Simulation summary

formula; symmetry; method; net moment [μB/atom]
Sn4Te3S; Pmn21; r2SCAN+rVV10; 0.00